First-principles data

* InGaZnO₄ quenched into the amorphous state at 270 K ps⁻¹, Ga atom (bonded to 4 O; 3.03 Å from the defect) at interstitial H (charge +1; as a hydroxyl; nearest metals Ga at 2.3 Å, In at 2.5 Å, Ga at 2.5 Å, Zn at 2.6 Å and Ga at 2.7 Å): LAK on r²SCAN geometries (remark: such values missed their lab check; a learned potential made the glass) quadrupole coupling C_Q of ⁷¹Ga -25.5 MHz